First-principles data

r2SCAN, from the optical spectrum predicts that Sr2FeO4 [I4/mmm, No. 139] has a Drude plasma frequency of 2.81 eV.

DFT (r2SCAN) predicts that VPtB [Cmcm, No. 63] has a shear modulus G of 96 GPa and an elastic modulus (E) of 257 GPa.

r2SCAN+rVV10 gives Al2AsP [I-42d] an E_f of -0.67 eV atom⁻¹.

hybrid DFT (HSE06) predicts that Li4Sn3O8 [R-3m, No. 166] has an E_f of -1.82 eV atom⁻¹.

DFT (r2SCAN) gives CaHgO2 [R-3m, No. 166] an E_f of -1.92 eV atom⁻¹.

r2SCANh gives Na3GeTe3 [P21/c] a mean atomic volume of 32.0 A^3/atom.

r2SCAN+U+rVV10 gives NH4Cu4(PO3F)4Cl [P4/nmm] a magnetic moment of 0.00 μB per atom.

DFT (r2SCAN) gives the (100) face of La4Co2Sn5 [C2/m, No. 12] a work function Φ of 3.38 eV.